LDA gives BaMgSeS (Pmm2) a formation energy of -1.76 eV per atom.
HSE06 gives Y2RhAuAl4 (Amm2) (remark: doubtful: it includes the strain energy of another functional's geometry) a formation energy of -0.89 eV per atom.
r²SCAN+D3(BJ) predicts that Mg3Pd6Ag2Au (C2/m) has a formation energy of -0.49 eV per atom.
PBEsol gives beryllium oxide (P42/mnm) a formation energy of -2.83 eV per atom. As measured, BeO (wurtzite, P63mc) has a formation enthalpy of -608 kJ/mol.
r2SCAN predicts that Nb6C2N (P312) has a formation energy of -0.77 eV per atom.
PBEsol+D3 gives Cs2CaCl4 (I4/mmm) a formation energy of -2.59 eV per atom.
PBEsol predicts that BaSrZr2O6 (Imm2) has a formation energy of -3.37 eV per atom.
rVV10 gives Tl3SeCl (C2/m) a formation energy of -0.62 eV per atom.
HSE06 gives Ca2MnO3 (Immm) a formation energy of -2.51 eV per atom.
HSE06 gives LuCo4Ga (F-43m) a formation energy of -0.30 eV per atom.
AM05 gives TiPtSi (F-43m) a formation energy of -0.98 eV per atom.
PBEsol+D3(BJ) predicts that CsRb2Bi (Fm-3m) has a formation energy of -0.45 eV per atom.
MACE-MPA-0 (machine-learned potential) predicts that KNaAu2Te2 (P-3m1) has a formation energy of -0.63 eV per atom.
PET-MAD-S 1.6 (machine-learned potential) gives Ba2Mg (I4/mmm) a formation energy of -0.04 eV per atom.
PET-OMat-S (machine-learned potential) gives W2Mo2SiGe7 (I4mm) a formation energy of -0.06 eV per atom.
MACE-MPA-0 (machine-learned potential) gives Cu4PtAl5 (P4/mmm) a formation energy of -0.33 eV per atom.
HSE06 predicts that LaZnSbN (R3m) has a formation energy of -0.76 eV per atom.
MS2 predicts that alpha-LiFeO2-type lithium indium oxide (remark: doubtful: it includes the strain energy of another functional's geometry) has a formation energy of -1.78 eV per atom.
LDA predicts that RbK2CuSe2 (I4/mmm) (remark: doubtful: it includes the strain energy of another functional's geometry) has a formation energy of -0.79 eV per atom.
HSE06 gives KMg2GaO4 (I-42m) a formation energy of -2.17 eV per atom.
r2SCAN gives CaTl2SnSe4 (I-42m) a formation energy of -0.90 eV per atom.
HSE06 gives La3As2Sb (P-3m1) a formation energy of -1.70 eV per atom.
SevenNet-l3i5 (machine-learned potential) predicts that NaGaSi (P63/mmc) has a formation energy of -0.08 eV per atom.
PBEsol gives Sc2Ir (I4/mmm) a formation energy of -0.65 eV per atom.